DFT results

Sc<sub>3</sub>ZrN<sub>4</sub> (space group Cmmm) by DFT (r2SCAN) => bulk modulus B 226 GPa